DFT results

According to r2SCAN on HSE06 geometries, the boron–vacancy pair (B_Si–v_Si) in Si (silicon) (charge 0, spin 1/2, about Cs symmetry, nucleus: Si with 4 Si at 2.35 to 2.36 Å, 3.81 Å from the atom with the most spin, mean of 2 alike) has a Voronoi spin population of the atom of 0.036 electrons.